Simulation summary

* Co3PdNi(010) slab (Cmcm, orthorhombic), 11.2 Å thick film: LDA (remark: doubtful: it includes the strain energy of another functional's geometry) surface energy γ 2.27 J/m^2